{"compound": "Cd2SeTe", "space_group": "P3m1", "system": "under +1.5% of biaxial strain in the (0001) plane", "method": "GGA-PBE", "lattice constant a [angstrom]": 4.585, "unit cell dimension c [angstrom]": 7.351}
{"compound": "ordered Hf0.5Ti0.5O2", "space_group": "No. 12", "method": "GGA-PBEsol", "lattice constant a [angstrom]": 10.75, "length of lattice vector b [angstrom]": 3.878, "unit cell dimension c [angstrom]": 7.740, "density [g/cm3]": 6.408, "mean NN distance [angstrom]": 1.960, "conventional unit-cell parameter β [degrees]": 111.1, "measured": "Hf0.5Ti0.5O2 (Pbcn): density 7.21 g/cm³"}
{"compound": "LiGaS2", "space_group": "C2", "method": "PBE+D3(BJ)", "lattice constant a [angstrom]": 5.508, "length of lattice vector b [angstrom]": 5.507, "unit cell dimension c [angstrom]": 4.927, "density [g/cm3]": 3.128, "mean NN distance [angstrom]": 2.347, "Ga–neighbour distance averaged over the 4 closest atoms [angstrom]": 2.347, "measured": "LiGaS2 (Pna21): density 2.94 g/cm³ (calculated X-ray density)"}
{"compound": "ordered Hf0.25Zr0.75O2", "space_group": "No. 38", "method": "GGA-PBE", "lattice constant a [angstrom]": 3.616, "length of lattice vector b [angstrom]": 7.230, "unit cell dimension c [angstrom]": 10.54}